Calculated properties

We ran HISS on the (11$\bar{2}$0) face of Au1 In2 Ni1 Pd1 (No. 156) (thickness t = 8.7 Å) (remark: doubtful) and found that its electronic DOS in a window of about ±0.2 eV centered on the Fermi energy is 0.360 states/eV per atom. When the (110) face of Au1 Hf2 Ta1 (No. 123) (thickness t = 11.8 Å) is calculated with PET-MAD-S 1.6 (machine-learned potential), the E$_{surf}$ is 1.97 J/m^2.